When monoclinic In5NAs4 (space group Cm) is calculated with r2SCAN, the DOS within ~0.4 eV of EF is 0.071 states/eV per atom.
When the neutral point defect V_Sb in monoclinic SbAs4 (space group C2/m) (supercell of 30 atoms) is calculated with PBE, the DOS within ~0.4 eV of EF is 0.250 states/eV per atom.
When rutile-type RhO2 is calculated with PBEsol, the DOS within ~0.4 eV of EF is 0.559 states/eV per atom.
We ran PBE on orthorhombic HfVO4 (space group Cmmm) (remark: doubtful) and found that its DOS within ~0.4 eV of EF is 0.418 states/eV per atom and its spin polarization near EF is 99.29 %.
When a freestanding sheet of Hf3S2Se2Te2 is calculated with PBE, the DOS within ~0.4 eV of EF is 0.141 states/eV per atom.
We ran LDA on B substituting for C in Zr2CS MAX phase (space group P63/mmc) (1 in 8) and found that its DOS within ~0.4 eV of EF is 0.211 states/eV per atom.
When a neutral Zn vacancy in LiRuZn2 (space group Fm-3m) (32-atom cell) is calculated with r2SCAN, the DOS within ~0.4 eV of EF is 0.530 states/eV per atom.
When the point defect Mn_Co in orthorhombic CoPtSi2 (space group Pmc2_1) (substitution level 1/8) is calculated with PBE, the DOS within ~0.4 eV of EF is 0.302 states/eV per atom, the spin polarization near EF is -10.04 %, the net spin magnetization integrated over the cell is 1.065 μB and the highest spin magnetic moment among all atomic sites is 0.984 μB.